Relaxed structures from a DFT study of Al(N(CH3)2)Cp adsorbed on Al-terminated D023-ZrAl3(110)

They can include metastable forms and reference structures, such as a clean host or a free molecule. Learned potentials proposed many of the starting structures, and made any amorphous part.

A slab (Al67C7H11NZr18), relaxed in rev-vdW-DF2 with the first 48 atoms held:
104
Lattice="12.1265 0 0 -0.2084 12.1247 0 0 0 27.5" pbc="T T F"
Al 6.063 0 6
Al 0.993 1.01 6
Al 8.05 2.021 6
Al 2.979 3.031 6
Al 10.036 4.042 6
Al 4.966 5.052 6
Al -0.104 6.062 6
Al 6.952 7.073 6
Al 1.882 8.083 6
Al 8.938 9.094 6
Al 3.869 10.104 6
Al 10.925 11.114 6
Al 3.529 0.505 7.417
Zr 10.662 1.439 7.417
Zr 5.437 2.602 7.417
Al 0.444 3.537 7.417
Al 7.502 4.546 7.417
Zr 2.508 5.481 7.417
Zr 9.41 6.644 7.417
Al 4.416 7.579 7.417
Al 11.474 8.588 7.417
Zr 6.481 9.523 7.417
Zr 1.256 10.685 7.417
Al 8.389 11.62 7.417
Al 6.063 0 8.834
Al 0.993 1.01 8.834
Al 8.05 2.021 8.834
Al 2.979 3.031 8.834
Al 10.036 4.042 8.834
Al 4.966 5.052 8.834
Al -0.104 6.062 8.834
Al 6.952 7.073 8.834
Al 1.882 8.083 8.834
Al 8.938 9.094 8.834
Al 3.869 10.104 8.834
Al 10.925 11.114 8.834
Zr 3.451 0.581 10.25
Al 10.584 1.516 10.25
Al 5.515 2.525 10.25
Zr 0.522 3.46 10.25
Zr 7.423 4.623 10.25
Al 2.43 5.558 10.25
Al 9.488 6.567 10.25
Zr 4.495 7.502 10.25
Zr 11.396 8.665 10.25
Al 6.403 9.599 10.25
Al 1.334 10.608 10.25
Zr 8.467 11.543 10.25
Al 6.075 0.005 11.624
Al 8.042 2.019 11.59
Al 10.036 4.039 11.588
Al -0.101 6.064 11.585
Al 1.879 8.081 11.586
Al 3.865 10.115 11.561
Al 1.002 1.022 11.724
Al 2.962 3.004 11.727
Al 4.975 5.06 11.698
Al 6.954 7.074 11.689
Al 8.955 9.12 11.722
Al 10.908 11.102 11.727
Zr 9.432 6.645 13.043
Zr 6.459 9.535 13.042
Zr 1.254 10.667 13.047
Zr 10.652 1.449 13.062
Zr 5.45 2.607 13.088
Zr 2.512 5.464 13.056
Al 3.495 0.512 13.326
Al 0.494 3.473 13.399
Al 7.435 4.655 13.353
Al 4.492 7.483 13.409
Al 11.407 8.653 13.413
Al 8.402 11.593 13.413
Al 8.089 2.081 14.231
Al 10.041 4.058 14.245
Al -0.091 6.059 14.24
Al 1.875 8.058 14.235
Al 3.837 10.027 14.185
Al 5.799 12.008 14.399
Al 6.978 7.108 14.468
Al 8.94 9.124 14.546
Al 1.024 1.011 14.552
Al 2.956 3.011 14.569
Al 4.946 5.058 14.595
Al 10.9 11.107 14.554
Al 5.624 2.253 15.796
N 5.81 0.374 16.371
H 3.707 0.065 16.499
H 7.913 0.485 16.698
H 4.652 6.324 16.844
H 7.045 5.09 17.022
C 4.814 5.264 17.044
H 4.491 10.79 17.008
C 4.423 11.895 17.021
C 7.019 0.021 17.145
H 6.962 11.051 17.146
C 6.07 4.64 17.207
C 3.801 4.337 17.444
H 2.731 4.531 17.432
C 5.853 3.302 17.656
C 4.417 3.147 17.826
H 4.562 0.088 18.077
H 6.617 2.691 18.144
H 6.93 0.359 18.193
H 3.912 2.268 18.222

A slab (Al67C7H11NZr18), relaxed in rev-vdW-DF2 with the first 48 atoms held:
104
Lattice="12.1265 0 0 -0.2084 12.1247 0 0 0 27.5" pbc="T T F"
Al 6.063 0 6
Al 0.993 1.01 6
Al 8.05 2.021 6
Al 2.979 3.031 6
Al 10.036 4.042 6
Al 4.966 5.052 6
Al -0.104 6.062 6
Al 6.952 7.073 6
Al 1.882 8.083 6
Al 8.938 9.094 6
Al 3.869 10.104 6
Al 10.925 11.114 6
Al 3.529 0.505 7.417
Zr 10.662 1.439 7.417
Zr 5.437 2.602 7.417
Al 0.444 3.537 7.417
Al 7.502 4.546 7.417
Zr 2.508 5.481 7.417
Zr 9.41 6.644 7.417
Al 4.416 7.579 7.417
Al 11.474 8.588 7.417
Zr 6.481 9.523 7.417
Zr 1.256 10.685 7.417
Al 8.389 11.62 7.417
Al 6.063 0 8.834
Al 0.993 1.01 8.834
Al 8.05 2.021 8.834
Al 2.979 3.031 8.834
Al 10.036 4.042 8.834
Al 4.966 5.052 8.834
Al -0.104 6.062 8.834
Al 6.952 7.073 8.834
Al 1.882 8.083 8.834
Al 8.938 9.094 8.834
Al 3.869 10.104 8.834
Al 10.925 11.114 8.834
Zr 3.451 0.581 10.25
Al 10.584 1.516 10.25
Al 5.515 2.525 10.25
Zr 0.522 3.46 10.25
Zr 7.423 4.623 10.25
Al 2.43 5.558 10.25
Al 9.488 6.567 10.25
Zr 4.495 7.502 10.25
Zr 11.396 8.665 10.25
Al 6.403 9.599 10.25
Al 1.334 10.608 10.25
Zr 8.467 11.543 10.25
Al 8.043 2.024 11.59
Al 10.036 4.045 11.586
Al 12.021 6.059 11.588
Al 1.893 8.076 11.573
Al 3.87 10.118 11.591
Al 5.849 12.123 11.597
Al 1.016 1.031 11.72
Al 2.967 3.014 11.727
Al 4.978 5.062 11.722
Al 6.93 7.057 11.736
Al 8.946 9.107 11.714
Al 10.932 11.118 11.683
Zr 10.658 1.462 13.041
Zr 2.494 5.476 13.048
Zr 1.279 10.667 13.027
Zr 5.448 2.589 13.059
Zr 9.409 6.649 13.066
Zr 6.454 9.547 13.085
Al 4.446 7.516 13.342
Al 3.492 0.531 13.378
Al 0.511 3.469 13.413
Al 7.442 4.594 13.382
Al 11.417 8.653 13.413
Al 8.497 11.542 13.361
Al 8.059 2.025 14.243
Al 10.035 4.055 14.24
Al 12.017 6.058 14.241
Al 1.859 8.066 14.211
Al 6.099 0.026 14.271
Al 3.83 10.074 14.318
Al 10.988 11.144 14.449
Al 1.022 1.018 14.542
Al 4.976 5.07 14.546
Al 6.937 7.03 14.536
Al 2.973 3.001 14.553
Al 9.014 9.077 14.649
Al 6.599 9.639 15.818
H 2.458 10.822 16.496
H 8.759 11.576 16.523
N 8.436 9.47 16.562
C 3.498 10.71 16.798
H 4.392 0.716 16.912
H 8.269 7.413 17.08
H 3.699 8.504 17.083
C 4.131 9.503 17.137
C 4.399 11.785 17.071
C 8.982 10.705 17.159
H 10.08 10.635 17.277
C 8.693 8.345 17.483
H 9.779 8.192 17.616
C 5.461 9.804 17.593
C 5.584 11.253 17.571
H 6.442 11.825 17.92
H 8.55 10.876 18.162
H 6.031 9.144 18.253
H 8.249 8.538 18.477

A slab (Al67C7H11NZr18), relaxed in rev-vdW-DF2 with the first 48 atoms held:
104
Lattice="12.1265 0 0 -0.2084 12.1247 0 0 0 27.5" pbc="T T F"
Al 6.063 0 6
Al 0.993 1.01 6
Al 8.05 2.021 6
Al 2.979 3.031 6
Al 10.036 4.042 6
Al 4.966 5.052 6
Al -0.104 6.062 6
Al 6.952 7.073 6
Al 1.882 8.083 6
Al 8.938 9.094 6
Al 3.869 10.104 6
Al 10.925 11.114 6
Al 3.529 0.505 7.417
Zr 10.662 1.439 7.417
Zr 5.437 2.602 7.417
Al 0.444 3.537 7.417
Al 7.502 4.546 7.417
Zr 2.508 5.481 7.417
Zr 9.41 6.644 7.417
Al 4.416 7.579 7.417
Al 11.474 8.588 7.417
Zr 6.481 9.523 7.417
Zr 1.256 10.685 7.417
Al 8.389 11.62 7.417
Al 6.063 0 8.834
Al 0.993 1.01 8.834
Al 8.05 2.021 8.834
Al 2.979 3.031 8.834
Al 10.036 4.042 8.834
Al 4.966 5.052 8.834
Al -0.104 6.062 8.834
Al 6.952 7.073 8.834
Al 1.882 8.083 8.834
Al 8.938 9.094 8.834
Al 3.869 10.104 8.834
Al 10.925 11.114 8.834
Zr 3.451 0.581 10.25
Al 10.584 1.516 10.25
Al 5.515 2.525 10.25
Zr 0.522 3.46 10.25
Zr 7.423 4.623 10.25
Al 2.43 5.558 10.25
Al 9.488 6.567 10.25
Zr 4.495 7.502 10.25
Zr 11.396 8.665 10.25
Al 6.403 9.599 10.25
Al 1.334 10.608 10.25
Zr 8.467 11.543 10.25
Al 8.046 2.032 11.561
Al 10.048 4.047 11.625
Al 12.015 6.061 11.589
Al 1.882 8.081 11.588
Al 3.872 10.105 11.585
Al 5.852 12.122 11.587
Al 1.01 1.036 11.722
Al 2.963 3.019 11.727
Al 4.975 5.064 11.725
Al 6.935 7.045 11.728
Al 8.948 9.101 11.698
Al 10.927 11.116 11.689
Zr 10.64 1.452 13.041
Zr 5.435 2.584 13.047
Zr 1.28 10.687 13.043
Zr 2.499 5.491 13.062
Zr 9.424 6.649 13.088
Zr 6.486 9.505 13.057
Al 7.469 4.554 13.326
Al 3.462 0.57 13.413
Al 0.457 3.51 13.413
Al 4.468 7.515 13.399
Al 11.408 8.696 13.352
Al 8.466 11.524 13.41
Al 8.018 1.944 14.185
Al -0.063 6.122 14.23
Al 1.888 8.099 14.244
Al 3.882 10.101 14.24
Al 5.849 12.1 14.235
Al 9.98 3.924 14.399
Al 0.996 1.042 14.545
Al 10.953 11.151 14.466
Al 2.956 3.024 14.554
Al 4.998 5.053 14.552
Al 6.93 7.053 14.57
Al 8.921 9.098 14.597
Al 9.605 6.294 15.797
N 9.783 4.413 16.371
H 7.679 4.115 16.5
H 11.887 4.513 16.697
H 8.679 10.367 16.847
H 8.664 2.709 17.006
C 8.601 3.814 17.021
H 11.067 9.121 17.008
C 8.837 9.305 17.044
H 11.136 2.959 17.146
C 10.99 4.054 17.144
C 10.092 8.676 17.202
H 6.753 8.582 17.445
C 7.823 8.384 17.453
C 9.872 7.341 17.656
C 8.436 7.192 17.833
H 8.535 4.131 18.078
H 10.636 6.724 18.134
H 10.904 4.393 18.193
H 7.929 6.316 18.235

A slab (Al67C7H11NZr18), relaxed in rev-vdW-DF2 with the first 48 atoms held:
104
Lattice="12.1265 0 0 -0.2084 12.1247 0 0 0 27.5" pbc="T T F"
Al 6.063 0 6
Al 0.993 1.01 6
Al 8.05 2.021 6
Al 2.979 3.031 6
Al 10.036 4.042 6
Al 4.966 5.052 6
Al -0.104 6.062 6
Al 6.952 7.073 6
Al 1.882 8.083 6
Al 8.938 9.094 6
Al 3.869 10.104 6
Al 10.925 11.114 6
Al 3.529 0.505 7.417
Zr 10.662 1.439 7.417
Zr 5.437 2.602 7.417
Al 0.444 3.537 7.417
Al 7.502 4.546 7.417
Zr 2.508 5.481 7.417
Zr 9.41 6.644 7.417
Al 4.416 7.579 7.417
Al 11.474 8.588 7.417
Zr 6.481 9.523 7.417
Zr 1.256 10.685 7.417
Al 8.389 11.62 7.417
Al 6.063 0 8.834
Al 0.993 1.01 8.834
Al 8.05 2.021 8.834
Al 2.979 3.031 8.834
Al 10.036 4.042 8.834
Al 4.966 5.052 8.834
Al -0.104 6.062 8.834
Al 6.952 7.073 8.834
Al 1.882 8.083 8.834
Al 8.938 9.094 8.834
Al 3.869 10.104 8.834
Al 10.925 11.114 8.834
Zr 3.451 0.581 10.25
Al 10.584 1.516 10.25
Al 5.515 2.525 10.25
Zr 0.522 3.46 10.25
Zr 7.423 4.623 10.25
Al 2.43 5.558 10.25
Al 9.488 6.567 10.25
Zr 4.495 7.502 10.25
Zr 11.396 8.665 10.25
Al 6.403 9.599 10.25
Al 1.334 10.608 10.25
Zr 8.467 11.543 10.25
Al 6.065 0.002 11.576
Al 8.046 2.01 11.629
Al 10.029 4.042 11.566
Al -0.103 6.065 11.585
Al 1.88 8.081 11.585
Al 3.868 10.101 11.587
Al 1.003 1.024 11.717
Al 2.974 3.022 11.706
Al 4.993 5.067 11.74
Al 6.94 7.06 11.721
Al 8.951 9.111 11.725
Al 10.906 11.104 11.722
Zr 9.422 6.646 13.048
Zr 10.656 1.46 13.05
Zr 5.447 2.569 13.082
Zr 2.517 5.478 13.064
Zr 6.47 9.522 13.058
Zr 1.254 10.672 13.051
Al 3.436 0.555 13.349
Al 7.481 4.579 13.329
Al 0.505 3.483 13.375
Al 4.487 7.511 13.411
Al 11.405 8.658 13.422
Al 8.417 11.609 13.411
Al 10.093 4.068 14.198
Al -0.093 6.074 14.236
Al 1.883 8.078 14.24
Al 3.853 10.087 14.24
Al 5.798 12.067 14.209
Al 8.126 2.091 14.401
Al 0.989 1.024 14.54
Al 2.941 3.04 14.503
Al 10.896 11.119 14.544
Al 4.984 5.036 14.589
Al 6.948 7.034 14.557
Al 8.94 9.117 14.551
Al 5.745 2.263 15.919
N 7.665 2.218 16.378
H 7.738 4.344 16.535
H 7.861 0.11 16.654
H 3.693 0.741 16.72
H 9.37 1.042 16.868
H 9.282 3.513 16.9
C 8.181 3.454 17.01
C 8.28 1.047 17.053
H 3.7 3.404 17.275
C 4.419 1.25 17.357
C 4.436 2.683 17.634
H 8.099 1.079 18.136
H 7.94 3.467 18.084
C 5.268 0.637 18.311
H 5.285 11.697 18.352
C 5.292 2.878 18.752
C 5.788 1.631 19.159
H 5.524 3.843 19.198
H 6.496 1.465 19.97
